crystal	case	functional	result
silicon	sheet	PBE+D3(BJ)	mean in-plane Young's modulus of the sheet 71.48 N/m
Mo2SSe3	sheet	CHGNet 0.3.0 (machine-learned potential)	mean in-plane Young's modulus of the sheet 84.51 N/m
TiSe2	sheet	SevenNet-0 (machine-learned potential)	mean in-plane Young's modulus of the sheet 33.21 N/m
Sc2Se2Te	sheet	PBEsol	mean in-plane Young's modulus of the sheet 75.73 N/m
Ti3S5Se	sheet	PBEsol	mean in-plane Young's modulus of the sheet 73.38 N/m
indium monoselenide	sheet	PET-OMat-S (machine-learned potential)	mean in-plane Young's modulus of the sheet 42.68 N/m
MoSeTe	sheet	PET-MAD-S 1.6 (machine-learned potential)	mean in-plane Young's modulus of the sheet 90.58 N/m
Ba3ICl5	sheet	PBEsol	mean in-plane Young's modulus of the sheet 16.47 N/m
SnBrI	sheet	PBEsol	mean in-plane Young's modulus of the sheet 15.13 N/m
CdBr2	sheet	PBE	mean in-plane Young's modulus of the sheet 22.11 N/m
molybdenum ditelluride	sheet	Stillinger-Weber (force field)	mean in-plane Young's modulus of the sheet 80.42 N/m
phosphorus	sheet	SevenNet-l3i5 (machine-learned potential)	mean in-plane Young's modulus of the sheet 40.48 N/m; highest zone-centre vibration of the computed cell 431.1 cm⁻¹
PbSe	sheet	PBE	mean in-plane Young's modulus of the sheet 47.59 N/m
zirconium diselenide	sheet	CHGNet 0.3.0 (machine-learned potential)	mean in-plane Young's modulus of the sheet 23.04 N/m
BiSbS3	sheet	PET-OMAD-S (machine-learned potential)	mean in-plane Young's modulus of the sheet 54.05 N/m
boron arsenide	sheet	PBE	mean in-plane Young's modulus of the sheet 115.9 N/m
Al2SeS	sheet	LDA	mean in-plane Young's modulus of the sheet 78.26 N/m
MoS2	sheet	r2SCAN	mean in-plane Young's modulus of the sheet 132.3 N/m
WMoTe4	sheet	PBE	mean in-plane Young's modulus of the sheet 82.91 N/m
Hf4N4Cl3Br	sheet	r²SCAN+rVV10	mean in-plane Young's modulus of the sheet 156.6 N/m
InTe	sheet	PBE	mean in-plane Young's modulus of the sheet 41.04 N/m
SnSrF2I2	sheet	LDA	mean in-plane Young's modulus of the sheet 53.81 N/m
gallium telluride	sheet	PET-OMat-S (machine-learned potential)	mean in-plane Young's modulus of the sheet 53.59 N/m
antimony telluride	sheet	PET-MAD-S 1.6 (machine-learned potential)	mean in-plane Young's modulus of the sheet 44.36 N/m